First-principles data

Ge5Si2C [P3m1], +1.5% uniaxial strain along [11-20], other dimensions held; DFT-r2SCAN; lowest Γ-point phonon frequency excluding acoustic modes (imaginary reported as negative): 63.02 cm-1
rhombohedral Sc2MgO4 [R3m]; DFT (LDA); formation energy per atom: -3.60 eV/atom